- Ba$_2$N(10$\bar{1}$1) surface (No. 166), thickness t = 6.7 Å: PET-MAD-S 1.6 (machine-learned potential) surface energy γ 0.28 J/m2
- SnPbS2 (P4/mmm), (110) surface, 14.6 Å film: PET-OMat-S (machine-learned potential) surface energy γ 0.16 J/m2
- ordered Ga$_{0.5}$Al$_{0.5}$N(11$\bar{2}$0) surface (No. 160), thickness t = 6.3 Å: PBEsol surface energy γ 2.16 J/m2
- InSn (P4/mmm), (110) surface, 11.7 Å film: LDA (remark: doubtful: it includes the strain energy of another functional's geometry) surface energy γ 0.65 J/m2
- MoTa$_2$Si$_6$(001) surface (No. 21), thickness t = 19.6 Å: PBEsol surface energy γ 2.50 J/m2
- SnMn$_3$(0001) surface (No. 194), thickness t = 4.2 Å: SevenNet-l3i5 (machine-learned potential) surface energy γ 1.09 J/m2
- TaTiSi$_4$(010) surface (No. 38), thickness t = 5.3 Å: PBEsol surface energy γ 2.15 J/m2
- h-BN-type MgO(10$\bar{1}$0) surface, thickness t = 12.2 Å: rigid-ion Morse (force field) surface energy γ 1.08 J/m2; vs expt.: MgO (Fm-3m): surface energy = 1.2 J/m² (single crystal, solid-vapour)
- PtHfSi(001) surface (No. 62), thickness t = 11.2 Å: r²SCAN+D3(BJ)-ATM (remark: doubtful: it includes the strain energy of another functional's geometry) surface energy γ 2.74 J/m2
- ZnCu$_2$(100) surface (No. 12), thickness t = 11.8 Å: PET-MAD-S 1.6 (machine-learned potential) surface energy γ 1.62 J/m2
- Al(001) surface (No. 225), thickness t = 22.2 Å: PET-OMat-S (machine-learned potential) surface energy γ 0.90 J/m2; vs expt.: Al (fcc, Fm-3m): mean surface energy = 1.1 J/m²
- Ga3NAs2 (P3m1), (11-20) surface, 5.6 Å film: PBEsol surface energy γ 0.48 J/m2
- NbTiO$_4$(100) surface (No. 119), thickness t = 7.9 Å: PET-OMat-S (machine-learned potential) surface energy γ 0.60 J/m2
- HfZrO4 (I41/a), (110) surface, 7.1 Å film: SevenNet-l3i5+D3(BJ) (machine-learned potential) surface energy γ 1.32 J/m2
- α-quartz GeO$_2$(0001) surface (No. 154), thickness t = 9.5 Å: PBE (remark: doubtful: it includes the strain energy of another functional's geometry) surface energy γ 0.70 J/m2
- hcp Hf (P63/mmc), (11-20) surface, 6.4 Å film: PET-MAD-S 1.6 (machine-learned potential) surface energy γ 2.12 J/m2
- hcp Cu(0001) surface, thickness t = 6.2 Å: CHGNet 0.3.0 (machine-learned potential) surface energy γ 0.86 J/m2; vs expt.: Cu (Fm-3m): mean surface energy = 1.67 J/m² (solid-vapour, used for boundary data at 1065 C)
- ordered Sn$_{0.5}$Si$_{0.5}$O$_2$(100) surface (No. 31), thickness t = 7.4 Å: PBEsol surface energy γ 1.64 J/m2
- ordered Ga$_{0.6}$Al$_{0.4}$P(11$\bar{2}$0) surface (No. 160), thickness t = 3.9 Å: r²SCAN (remark: doubtful: it includes the strain energy of another functional's geometry) surface energy γ 0.76 J/m2
- B20 CoSi (P213), (001) surface, 11.0 Å film: PBEsol surface energy γ 2.27 J/m2
- chalcopyrite GaCuSe$_2$(110) surface, thickness t = 4.0 Å: PBE (remark: doubtful: it includes the strain energy of another functional's geometry) surface energy γ 0.24 J/m2
- SnVH(11$\bar{2}$0) surface (No. 187), thickness t = 4.9 Å: PBEsol surface energy γ 1.37 J/m2
- L11 CuNi(11$\bar{2}$0) surface (No. 166), thickness t = 8.6 Å: EAM (force field) surface energy γ 2.78 J/m2
- zinc-blende InP(110) surface, thickness t = 10.4 Å: PET-OMAD-S (machine-learned potential) surface energy γ 0.69 J/m2; vs expt.: surface energy = 0.86 J/m² (single crystal, (110) face, indentation bend fracture)